First-principles data

crystal & space group & method & Im ε$_{inter}$ at ħω = 0.5 eV & Im ε$_{inter}$ at ħω = 0.75 eV & Im ε$_{inter}$ at ħω = 1 eV & Im ε$_{inter}$ at ħω = 1.25 eV & Im ε$_{inter}$ at ħω = 1.5 eV & Im ε$_{inter}$ at ħω = 2 eV \\
\hline
Au$_6$ZnGe & I4/mmm, tetragonal & r²SCAN & 87 & 71 & 49 & 41 & 28 & 13 \\